## SiO2 on Si(001) (model 3), Si dangling bond (backed by three Si, a centre of the Pb family) near the interface, 0.9 Å into the Si from interface 1, total charge 0, reaction: Si-H + HF → Si-F + H2
r2SCAN + transition-state theory with a kT/h prefactor results
remark: one path at one site in one model; the products have a lower arrangement; not checked against measurements
log10 of the ZPE-corrected reverse rate constant in s⁻¹ at 125 °C: -11.6
log10 of the ZPE-corrected reverse rate constant in s⁻¹ at 400 °C: -1.3

## the gas-phase oxygen transfer Rh(hfac)(CO) + N2O → RhO(hfac)(CO) + N2, hfac: hexafluoroacetylacetonate
transition-state theory with Eckart tunneling on r2SCAN-D4//ωB97X-D3(BJ) results
remark: the same calculation in ωB97M-V missed its lab check on rates; needs a change of spin, so may be far slower; a far lower saddle may exist
log₁₀ k∞ at 100 °C (singlet PES, k∞ in cm³ molec⁻¹ s⁻¹): -16.9
log₁₀ k∞ at 200 °C (singlet PES, k∞ in cm³ molec⁻¹ s⁻¹): -16.1
log₁₀ k∞ at 300 °C (singlet PES, k∞ in cm³ molec⁻¹ s⁻¹): -15.6
log₁₀ k∞ at 400 °C (singlet PES, k∞ in cm³ molec⁻¹ s⁻¹): -15.2

## O dangling bond (backed by three Hf) with added H near the interface of amorphous HfO2 on monolayer WS2, at a depth of 1.5 Å in amorphous HfO₂ from interface 2
HSE06+D3(BJ) results
remark: one site in one model
net spin magnetic moment in charge state 0: 0.00 Bohr magnetons

## zincite (zinc oxide), zinc-site ruthenium, total magnetization (μB): 1 for q = +3, 0 for q = +2
HISS + one-dimensional multiphonon theory with HSE06 coupling results
remark: the repulsion is overstated; such values missed their lab check badly, and real capture can be far faster
hole-capture cross section of the +2 charge state at 300 K, direct multiphonon process: 2.6e-22 cm²